{"formula": "Hf2Al3", "sg": "Fdd2", "case": "(111) surface, ending in Hf over Al and, on the other side, ending in Al over Al and Hf", "xc": "r2SCAN", "mean surface energy [J/m²]": 2.01, "mean tensile surface stress averaged over directions [N/m]": 2.0}
{"formula": "α-gadolinium pyrosilicate (001)", "case": "terminated by O over 2 O", "xc": "r2SCAN", "mean surface energy [J/m²]": 0.84, "filled surface states above valence top [eV]": 0.45, "empty surface states below conduction bottom [eV]": 0.23, "mean tensile surface stress averaged over directions [N/m]": 2.2}
{"formula": "BaMg2PtAg (001)", "sg": "I4mm, #107", "case": "terminated by Ba over Pt and, on the other side, terminated by Ag over 2 Mg", "xc": "r2SCAN", "mean surface energy [J/m²]": 0.76, "mean tensile surface stress averaged over directions [N/m]": 0.7}
{"formula": "HgIn4Te2Se", "sg": "P2/m", "case": "(10-1) surface, ending in In over TeSe and, on the other side, ending in In over HgTe", "xc": "r²SCAN+rVV10", "mean surface energy [J/m²]": 0.40, "mean tensile surface stress averaged over directions [N/m]": 0.9}
{"formula": "Sr3FeRhO7", "sg": "I4mm", "case": "(001) surface, ending in O over Sr", "xc": "r2SCAN", "mean surface energy [J/m²]": 0.67, "mean tensile surface stress averaged over directions [N/m]": 1.2}
{"formula": "Hg2SnSiP4 (001)", "sg": "I-4, #82", "case": "terminated by half a plane of P over HgSi and, on the other side, terminated by half a plane of P over HgSn", "xc": "r2SCAN", "mean surface energy [J/m²]": 0.76, "mean tensile surface stress averaged over directions [N/m]": 1.2}
{"formula": "MoMn2B4 (011)", "sg": "Immm, #71", "case": "terminated by Mn over B and, on the other side, terminated by Mo over Mn", "xc": "r2SCAN", "mean surface energy [J/m²]": 2.88, "mean tensile surface stress averaged over directions [N/m]": 0.7}
{"formula": "TiGeO4 (110)", "sg": "Cmmm, #65", "case": "terminated by O over Ge and, on the other side, terminated by O over Ti", "xc": "r2SCAN", "mean surface energy [J/m²]": 1.05, "mean tensile surface stress averaged over directions [N/m]": 1.0}
{"formula": "HfRh3B (110)", "sg": "Pm-3m, #221", "case": "terminated by HfRhB over 2 Rh and, on the other side, terminated by 2 Rh over HfRhB", "xc": "r2SCAN", "mean surface energy [J/m²]": 2.51, "mean tensile surface stress averaged over directions [N/m]": 2.1}
{"formula": "Sr2Mn3As2O2 (114)", "sg": "I4/mmm, #139", "case": "terminated by Mn over SrAs and, on the other side, terminated by SrAs over Mn2O2", "xc": "r2SCAN", "mean surface energy [J/m²]": 1.01, "mean tensile surface stress averaged over directions [N/m]": 0.6}
{"formula": "ScMg2Rh", "sg": "I4/mmm", "case": "(103) surface, ending in Sc over Rh and, on the other side, ending in Sc over Mg and Rh", "xc": "r2SCAN", "mean surface energy [J/m²]": 1.36, "mean tensile surface stress averaged over directions [N/m]": 0.2}
{"formula": "TiTa5C4 (001)", "sg": "C2/m, #12", "case": "terminated by Ta over Ta and C and, on the other side, terminated by Ta over C and Ta", "xc": "r2SCAN", "mean surface energy [J/m²]": 3.26, "mean tensile surface stress averaged over directions [N/m]": 1.8}
{"formula": "Sc2Co3Ir (10-11)", "sg": "R-3m, #166", "case": "terminated by Co over Sc and, on the other side, terminated by Sc over Co2Ir", "xc": "r2SCAN", "mean surface energy [J/m²]": 2.13, "mean tensile surface stress averaged over directions [N/m]": 3.2}
{"formula": "Ca3Si8P14 (110)", "sg": "P2_1/c, #14", "case": "terminated by P (out of CaP) over Ca (out of CaP), P, Si, P, P (out of CaP) and Si and, on the other side, terminated by Ca (out of CaP) over P, P (out of CaP), Ca, Ca (out of CaP) and P", "xc": "r2SCAN", "mean surface energy [J/m²]": 0.84, "mean tensile surface stress averaged over directions [N/m]": 0.7}
{"formula": "Ag2Mn3V3O12 (110)", "sg": "C2/c, #15", "case": "terminated by O over O, MnO2 and V and, on the other side, terminated by O (out of MnO3) over O and V", "xc": "r2SCAN", "mean surface energy [J/m²]": 0.71, "mean tensile surface stress averaged over directions [N/m]": 0.9}
{"formula": "RbMg4Mn6O15 (110)", "sg": "Im-3m, #229", "case": "terminated by RbMg2O3 over 2 Mn and, on the other side, terminated by 2 Mn over 4 O", "xc": "r2SCAN", "mean surface energy [J/m²]": 1.35, "mean tensile surface stress averaged over directions [N/m]": 0.1}